Calculated properties

r²SCAN gives NiPd2IrSi4 (space group Pm, no. 6) a mean distance from the Ir site to its 6 nearest neighbours of 2.472 Å. r2SCAN+rVV10 predicts that AlIrCl6 (space group C2/m, no. 12) has a mean distance from the Ir site to its 6 nearest neighbours of 2.353 Å.